tetragonal ScZnIn2 intermetallic (No. 123) was studied in r2SCAN+rVV10, where its volume equals 20.0 A^3/atom.

spinel CuRh2S4 (No. 227) was studied in r²SCAN, where its bulk modulus B equals 120 GPa.